Calculations on the ligand transfer F* + BCl3 → Cl* + BFCl2, which hands Cl to a top Zn atom (originally bonded to 4 F and 1 O; already with 1 Cl in place of as many F) on fluorinated (101̄0) facet of wurtzite-phase ZnO carrying 11.9 F per square nanometre (1.34 nm² cell) with rev-vdW-DF2//r²SCAN+rVV10 (remark: r2SCAN+rVV10 missed its lab check on barriers; a barrierless path may exist; the saddle covers only part of the step; the surface is metastable, as it has a lower form) yield an activation barrier (from the start of the path) of 0.11 eV, a transition-state energy (relative to the separated reactants) of -0.25 eV and a reverse barrier (from the adsorbed products) of 1.01 eV.
Calculations on S trapped at a vacancy of Al in RhAl (Pm-3m) (S next to 8 Rh and 5 Al) with RPBE on rescaled r²SCAN geometries (remark: not checked against measurements; the small cell strains the interstitial, raising its energy) yield a binding energy of interstitial S to the vacancy (positive if they attract, without zero-point energy) of 3.13 eV and a binding energy of interstitial S to the vacancy (positive if they attract, with zero-point energy from r2SCAN) of 3.17 eV.
Calculations on a Ga atom (bonded to 4 O at 1.82 to 1.91 Å; 3.2 Å from the defect's centre; 4.0 Å into the amorphous InGaZnO4 from the interface) at an O vacancy (charge 0; 2.4 Å into the amorphous InGaZnO4 from the interface) in a stack of amorphous HfO₂/amorphous InGaZnO₄ heterostructure with hybrid DFT (HSE06) (remark: one small model of the interface; includes a wider rearrangement of the stack; atoms move off their sites) yield an intrinsic-atomic-orbital (IAO) charge of Ga (ground state) of 1.08 e.
With CCSD(T)//ωB97X-D3(BJ), we obtain for the gas-phase dissociative electron attachment e⁻ + GeCl3(NHMe) → GeCl2(NHMe) + Cl⁻ (remark: not checked against measurements) a thermochemical threshold energy at 0 K of 0.37 eV.
With optB88-vdW on rev-vdW-DF2 geometries, we obtain for an ordered monolayer of the carboxylic acid C12H24O2 (R-COOH → RCOO* + H*, R = undecyl, H* on a surface anion) on bare (0001) surface of α-Al₂O₃ (remark: not checked against measurements; a small difference, which magnifies errors) a reaction energy per added molecule (on going from 2.56 to 3.41 per nm², negative if favourable) of -3.8 eV.
Calculations on the N dopant at the O site of amorphous Ga-Zn-O with cation ratio Ga:Zn = 1:2 (at an O site originally bonded to Ga at 1.77 Å, Zn at 1.90 Å, Zn at 1.96 Å) with DFT (r2SCAN) (remark: a learned potential made the glass; not checked against measurements, and a related check on crystals missed; a single hole may be bound too weakly; one site in one model) yield a transition level below conduction band (+1/0) of 0.79 eV, a transition level below conduction band (0/-1) of 0.47 eV, a transition level above valence band (+1/0) of 0.77 eV and a transition level above valence band (0/-1) of 1.08 eV.
Calculations on Cd–S bond oxidation in Cd(OH)(H₂O)₂-SH (CdS cluster model) by aqueous Br₂ (3 further explicit waters, etchant at 1 mol/L, multistep oxidation) with ωB97M-V/SMD//B3LYP-D4 (remark: this method missed its lab check; includes the metal's uptake of water; the metal may hold too few waters) yield a Gibbs energy of the reactant complex relative to the separated reactants (25 °C) of 8.4 kJ/mol, a Gibbs energy of the first intermediate relative to the separated reactants (with the bond whole and no new group other than water on the metal, 25 °C) of -36.1 kJ/mol, a Gibbs energy of the second transition state relative to the separated reactants (Br-Br breaks and 2 H transfers, 25 °C) of -27.6 kJ/mol, a Gibbs energy of the second intermediate relative to the separated reactants (with the bond whole and no new group other than water on the metal after the oxidant has split, 25 °C) of -156.7 kJ/mol, a Gibbs energy of the third transition state relative to the separated reactants (Cd-Br forms, 25 °C) of -145.0 kJ/mol and a Gibbs energy of the third intermediate relative to the separated reactants (with the bond whole and a new group other than water on the metal after the oxidant has split, 25 °C) of -171.3 kJ/mol.
With dielectric-dependent r²SCAN hybrid on r²SCAN geometries, we obtain for Se substituting for As at the As core of a 30° Shockley partial in GaAs (F4̄3m, #216) (Burgers vector 1/6⟨112⟩, line along ⟨110⟩, glide plane (111), core structure: glide set, with its core atoms paired along the line, one defect per 16.0 Å of line) (remark: the same calculation in r2SCAN missed its lab check in Si; includes the potential of a charged line, which depends on the cell) a binding energy to the dislocation (positive if they attract, Fermi level at mid-gap, charge -1 at the core and +1 in the bulk) of 0.72 eV.
With HSE06-D3(BJ)//r²SCAN+rVV10, we obtain for the ligand transfer F* + Hacac → acac* + HF, which hands acac to the added Ga atom (originally bonded to 6 F) on GaF3(01-12) with one added GaF3 unit (2.01 nm² cell) (remark: not checked against measurements) an adsorption energy before reaction (negative if bound) of -1.98 eV, a reaction energy (from the separated reactants to the adsorbed products, before desorption) of -0.87 eV and a reaction energy (from the separated reactants to the separated products, in the surface's lowest form found) of -0.75 eV.
Calculations on the gas-phase abstraction Mo(PhEt)2 + CH3 → Mo(cyclo[C(CH2CH2)CHCHCHCHCH])(PhEt) + CH4 (PhEt: ethylbenzene) with ωB97M-V//ωB97X-D3(BJ) yield a Eckart tunneling factor at the highest transition state (100 °C) of 13, a Eckart tunneling factor at the highest transition state (200 °C) of 4.2, a Eckart tunneling factor at the highest transition state (300 °C) of 2.6 and a Eckart tunneling factor at the highest transition state (400 °C) of 2.
With hybrid DFT (HSE06), we obtain for an yttrium–oxygen divacancy in cubic Y₂O₃ (Ia3̄, #206) (charge -2, spin 1/2, on the Y site with 6 O at a mean 2.28 Å, about C1 symmetry, nucleus: Y with 5 O at 2.22 to 2.30 Å, 4.2 Å from the atom with the most spin) a net spin on the atom (in its Voronoi cell) of 0.265 electrons, a net s spin on the atom (in its PAW sphere) of 0.017 electrons, a net p spin on the atom (in its PAW sphere) of 0.048 electrons, a net d spin on the atom (in its PAW sphere) of 0.054 electrons and a net f spin on the atom (in its PAW sphere) of 0.003 electrons.
Calculations on Ga at the Mg position in rock-salt MgO (net spin 0 μB at charge +1 and 1 μB at charge 0) with HISS + one-dimensional multiphonon theory with HSE06 coupling (remark: one charge is never the lowest (negative U); from an extrapolated curve; near or past the s-wave limit, so it only shows fast capture; such values missed their lab check badly, and real capture can be far faster) yield a direct multiphonon capture cross-section at 300 K (electron capture at charge +1) of 2.3e-13 cm².